First-principles data

## CO2 in Fm-3m
HSE06 results
remark: doubtful: it includes the strain energy of another functional's geometry
relative energy vs. the Pa-3 polymorph: 4180 meV atom⁻¹

## Lu5TiZn6 in Immm, fixed Y5TiZn6 cell
r2SCAN results
density of electronic states g(E) within roughly 0.4 eV on either side of the Fermi level: 0.600 states/eV per atom
spin polarization ratio near the Fermi energy: 1.78 %
G_VRH: 37.10 GPa
isotropic Young's modulus in the Voigt–Reuss–Hill (VRH) scheme: 91.45 GPa
largest single-site spin moment (m_max): 1.459 Bohr magnetons
Hill-averaged Poisson ratio: 0.233